Calculated properties

| compound | symmetry | case | method | remark | result |
|---|---|---|---|---|---|
| platinum cluster (n = 6) on a bare RuO2(110) substrate | - | without surface reaction | r²SCAN+rVV10 | this method missed its lab check; the slab's magnetism may be an artefact | energy of the heaped or upright form relative to the flat-lying form -0.14 eV |
| amorphous InZnO_x (In/Zn = 1/5) | - | O atom (neighbours Zn at 1.97 Å (which has 4 O), Zn at 2.02 Å (4 O), Zn at 2.02 Å (4 O), In at 2.14 Å (5 O)), defect-free, melt-quenched sample 4, broadened by 1 eV, energy scale aligned to the experimental peak of ZnO | r²SCAN with a full core hole | such values missed their lab check; a learned potential made the glass | O K-edge absorption onset at a cross section of 0.25 Mb 531.60 eV; intensity-weighted mean energy of the O K-edge absorption (528–548 eV) 538.57 eV; O K-edge XAS peak position (1st of 3 peaks) 533.5 eV; energy of the 2nd of 3 peaks in the O K-edge XANES 536.9 eV; oxygen K-edge NEXAFS peak position (3rd peak out of 3) 541.1 eV |
| a Ga vacancy near the interface of pseudomorphic Al0.25Ga0.75N on GaN(0001) | - | 6.2 Å into the GaN from interface 1, the Ga face, (0001), of GaN against Al0.25Ga0.75N, at a site bonded to 4 N, Fermi level at the VBM of GaN, against α-Ga | r²SCAN | one site in one model; not checked against measurements | defect formation energy in charge state 0 7.45 eV; defect formation energy in charge state -1 8.40 eV; defect formation energy in charge state -2 9.74 eV; defect formation energy in charge state -3 11.49 eV |
| CuAu-I ordered InGaAs2 | P-4m2 | C on As's site next to Sn on In's site, In and Ga in alternate (001) planes (the real alloy is mostly random), charge 0, Cs symmetry, local vibrational mode: the highest of 3 | RPBE at r²SCAN's lattice | - | harmonic vibrational frequency (64-site supercell, single k-point) 535 cm-1 |